Cu₃Al₅ (No. 25), -0.75% uniaxial strain along [001]; GGA-PBE; longest distance from Cu to its first shell of neighbours: 2.867 Å; mean transverse strain: 0.353 %
PtAgCuAl (No. 47), +0.5% uniaxial strain along [010]; r²SCAN; longest distance from Cu to its first shell of neighbours: 2.853 Å; mean transverse strain: -0.225 %
Ag₅CuSn₂ (No. 25); r²SCAN; longest distance from Cu to its first shell of neighbours: 3.018 Å
Mg6CuSn (Amm2), +2% biaxial strain in the (001) plane; GGA-PBE; longest distance from Cu to its first shell of neighbours: 3.472 Å; strain normal to the (001) plane: -2.416 %